Computed values

N12 predicts that Sc3Zr2N4 (R-3m) has a volume of 12.8 Å³ per atom.
mBJ predicts that tantalum pentoxide (C2/m) ([001] axis strained uniaxially by +2.4%) (remark: doubtful) has a harmonic average of the effective mass of holes over crystal directions of 1.724 m_e.